We ran r²SCAN on Al3InPAs3 (P3m1, #156) and found that its bulk elastic modulus is 74 GPa. We ran PET-OMat-S+D3(BJ) (machine-learned potential) on AlCuMgTe3 (Cm, #8) and found that its bulk elastic modulus is 50 GPa. When HfSSe (P2, #3) is calculated with rev-vdW-DF2 (remark: doubtful: it relaxed to a cell whose proportions differ from the given one's by over 8%), the bulk elastic modulus is 21 GPa. We ran PET-OMat-S (machine-learned potential) on CaPb2Te3 (Immm) and found that its bulk elastic modulus is 38 GPa.